Calculated properties

DD-RSH-CAM gives an O interstitial defect in YAl₃N₄ (Cm) (chemically ordered alloy) (remark: a lower state may be missing; this method missed its lab check) a (0/2-) level relative to the valence band maximum of 2.73 eV and a (0/2-) level's depth below the conduction band minimum of 1.54 eV.

r2SCAN gives O at a vacancy trap site in molybdenum (Im3̄m) (O at a site neighboring 5 Mo) (remark: not checked against measurements) a binding energy of interstitial oxygen to the vacancy excluding ZPE (positive for attraction) of 2.73 eV and an Eb of interstitial O to the vacancy (with ZPE, Eb > 0 for attraction) of 2.71 eV.